Computed values

[BEEF-vdW] HfNbGaC (P63mc), compare: mixture: energy of formation ΔE_f at the BEEF-vdW level = -0.640 eV/atom, BEEF-vdW ensemble standard deviation of the formation energy = 0.131 eV/atom, spread in the energy relative to the mixture of competing phases = 22 meV atom⁻¹, share of ensemble functionals that energetically favor it over the mixture of competing phases = 76 %
[BEEF-vdW] Sc5Zr4N10 (C2/m), compare: mixture: energy of formation ΔE_f at the BEEF-vdW level = -1.703 eV/atom, BEEF-vdW ensemble standard deviation of the formation energy = 0.247 eV/atom, spread in the energy relative to the mixture of competing phases = 9 meV atom⁻¹, share of ensemble functionals that energetically favor it over the mixture of competing phases = 0.00 %